Sn<sub>8</sub>PtNi<sub>7</sub> (P-3m1) | HSE | theoretical electronic band gap: 0.0 eV
TiNb2Ga2 (P4/mbm), (101) surface, 12.4 Å film | HSE | vacuum work function: 3.9 eV